## monoclinic Mo3 S4 Te2 [Cm, #8]
GLLB-SC results
calculated Eg: 1.16 eV

## Sr2ZrAlO6 [Fm-3m]
DFT (PBEsol) results
DOS within ~0.4 eV of EF: 0.483 states/eV per atom